Computed values

[GGA-PBE] SnSi3C4 [#160]: transverse elastic wave velocity in the polycrystal = 5.710 km s⁻¹, θD from elastic constants = 821.0 K
[PET-OMat-S (machine-learned potential)] Cd4Se2STe [#25]: transverse elastic wave velocity in the polycrystal = 1.713 km s⁻¹, θD from elastic constants = 183.5 K
[GGA-PBEsol] SnSiGeO6 [#1]: transverse elastic wave velocity in the polycrystal = 2.087 km s⁻¹, θD from elastic constants = 283.6 K
[SevenNet-l3i5 (machine-learned potential)] Bi2AlRuO6 [#148]: transverse elastic wave velocity in the polycrystal = 2.378 km s⁻¹, θD from elastic constants = 347.0 K
[PET-OMAD-S (machine-learned potential)] Nb8C5N [Cmmm]: transverse elastic wave velocity in the polycrystal = 4.119 km s⁻¹, θD from elastic constants = 592.2 K
[PET-OMat-S (machine-learned potential)] Hg8SeSTe6 [Amm2]: transverse elastic wave velocity in the polycrystal = 1.362 km s⁻¹, θD from elastic constants = 139.4 K
[PET-MAD-S 1.6 (machine-learned potential)] NbV2C3 [#71]: transverse elastic wave velocity in the polycrystal = 4.717 km s⁻¹, θD from elastic constants = 728.1 K
[GGA-PBE] MgZnSiGeO6 [#146]: transverse elastic wave velocity in the polycrystal = 4.012 km s⁻¹, θD from elastic constants = 624.6 K